Q: What does GGA-PBE give for Nd₃Mg₁₃ (R3m, rhombohedral) (remark: 4f moments left out)?
A: The net spin moment is 0.0 μB per atom.

Task: estimate the r2SCANh result for kyawthuite (BiSbO₄) (C2/c, monoclinic).
Answer: net spin moment 0.0 μB per atom

Task: estimate the r2SCAN+rVV10 result for Th₂ONTe₂ (Immm, orthorhombic).
Answer: net spin moment 0.0 μB per atom

Q: What does r2SCAN+U give for LiTlMnF6 (P312)?
A: The net spin moment is 0.0 μB per atom.

Q: What does r2SCAN meta-GGA give for LiHS (P2₁3, cubic)?
A: The net spin moment is 0.0 μB per atom.

Q: What does GGA-PBE give for ScRu2 (P63/mmc)?
A: The net spin moment is 0.0 μB per atom.

Task: estimate the r2SCAN+U result for Mn₃O₅ (P2/c, monoclinic).
Answer: net spin moment 1.4 μB per atom

Q: What does r2SCAN+rVV10 give for RbCo2TaS4 (Cm)?
A: The net spin moment is 0.0 μB per atom.

Q: What does GGA-PBE give for La₃V₂N₆ (I4/mmm, tetragonal)?
A: The net spin moment is 0.0 μB per atom.

Task: estimate the r2SCAN+rVV10 result for CsKSnI₆ (I4̄, tetragonal).
Answer: net spin moment 0.0 μB per atom

Q: What does r2SCAN meta-GGA give for CaCO₂(SO₄) (C2/c, monoclinic)?
A: The net spin moment is 0.0 μB per atom.

Task: estimate the r2SCAN+U result for K₂Mn₅F₁₂ (R3̄, rhombohedral).
Answer: net spin moment 0.3 μB per atom

Task: estimate the r2SCAN meta-GGA result for SrCo2B2 (I4/mmm).
Answer: net spin moment 0.0 μB per atom

Task: estimate the r2SCAN meta-GGA result for CsPrPt2 (R-3m) (remark: 4f moments left out).
Answer: net spin moment 0.0 μB per atom

Task: estimate the r2SCAN meta-GGA result for K₂PdCl₂F₂ (Cmmm, orthorhombic).
Answer: net spin moment 0.0 μB per atom

Task: estimate the r2SCAN+U result for Tl₂AgMoF₆ (Fm3̄m, cubic) (remark: the magnetic order is undecided).
Answer: net spin moment 0.3 μB per atom